With LAK, we obtain for LiAuI$_4$ (P2$_1$/c, no. 14) an electron effective mass of 0.56 m0.

Calculations on a 2D form of GeBi$_2$Te$_4$ (uniaxially strained in-plane by -1.6%, normal to a shortest lattice vector) with PW91 yield an electron effective mass of 0.12 m0.